Within r2SCAN+rVV10, TaCl5 adsorbed on a full inhibitor layer of (dimethylamino)trimethylsilane (bound by SiMe3(NMe2) → SiC5H14N* + ½ H2; 1.9 per nm²) on clean Ru(0001) surface (slab cell with a surface area of 1.57 nm²) (remark: not checked against measurements; it binds more strongly between the inhibitors; the adsorbed precursor is ionized, so this holds only at about one per cell) is found to have a molecular adsorption energy (negative if bound) of -0.85 eV.
Within transition-state theory on r2SCAN+rVV10, the reaction O-H* + Hf(MeCp)2Me(OMe) → O-Hf(MeCp)2(OMe)* + CH4 (Hf(MeCp)2Me(OMe) = methoxo(methyl)bis(methylcyclopentadienyl)hafnium) on O-terminated TiN(111) with 1 ML O on the sites of the next N layer and H on 1/3 of the O atoms (1.62 nm² supercell, gas pressure 10 Pa) (remark: not checked against measurements) is found to have an Arrhenius activation energy of the gaseous product's desorption step, 250 °C of 0.13 eV, a log10 of the frequency factor for desorption of the gaseous product in s⁻¹ at 250 °C of 13.0 and a lg(k_des/s⁻¹) for gaseous product desorption, T = 250 °C of 11.8.
Within optB88-vdW//r2SCAN+rVV10, the reaction C7H5O2* + H* → C6H6 + CO2* at a full inhibitor layer of benzoic acid (bound by PhCOOH + OH* → C7H5O2* + H2O; 0.7 per nm²) on methylated amorphous SiO2 (a model of SiOCH), with 2.8 Si-CH3 and 1.4 OH per nm² (1.45 nm² cell) (remark: r2SCAN+rVV10 missed its lab check on layers' densities and losses; one patch of a glass that a learned potential made; the slab may have a lower form) is found to have a reaction energy with products at infinite separation of 2.47 eV.
The reaction WF6 → WF5* + F* at a full inhibitor layer of bis(dimethylamino)dimethylsilane (bound by SiMe2(NMe2)2 → SiC4H12N* + C2H6N*; 1.3 per nm²), less one molecule per cell, on clean W(110) surface (1.48 nm² supercell, gas pressure 10 Pa) was studied in transition-state theory on rev-vdW-DF2//r2SCAN+rVV10 (remark: not checked against measurements; other bonds change too; with estimated vibrations), where its log₁₀ of the net reaction rate per surface site (s⁻¹) at 250 °C, side reactions ignored equals 4.1, its log₁₀ of the net reaction rate per surface site (s⁻¹) at 400 °C, side reactions ignored equals 4.1 and its log₁₀ of the net reaction rate per surface site (s⁻¹) at 550 °C, side reactions ignored equals 4.0.
Within transition-state theory on r2SCAN+rVV10, the reaction [C6H6N]* + GaCl3 → Cl* + [C6H6N]GaCl2 at a full inhibitor layer of aniline (bound by aniline + OH* → C6H6N* + H2O; 4.2 per nm²) on a-HfO2 with a surface OH coverage of 6.7 per nm² (1.19 nm² supercell, gas pressure 10 Pa) (remark: not checked against measurements; from a constrained structure, not a true saddle; in the adsorbed product the ligand only bridges to the surface; one patch of a glass that a learned potential made; the top may be a constrained point on the way into the layer; with estimated vibrations) is found to have a log10 of the back-reaction rate constant in s⁻¹ at 250 °C of 1.7.
The reaction Ru(tmm)(CO)3 → Ru(tmm)(CO)2* + CO* (Ru(tmm)(CO)3 = tricarbonyl(trimethylenemethane)ruthenium) at a full inhibitor layer of octylphosphonic acid (bound by OctPO3H2 → PC8H18O3* + ½ H2; 5.4 per nm²), less one molecule per cell, on bare Cu(111) (1.48 nm² cell) was studied in r2SCAN+rVV10 (remark: not checked against measurements; a structure isn't fully relaxed; a surface atom is drawn up, over an unknown barrier; from a constrained structure, not a true saddle; the inhibitors move aside, over an unknown barrier; the reference layer relaxed to a lower form), where its TS energy relative to separated reactants equals 3.60 eV, its energy barrier with respect to the adsorbed state equals 3.96 eV and its ΔE‡ shift of the TS level by the inhibitor (inhibited − uninhibited, best site on each) equals 4.22 eV.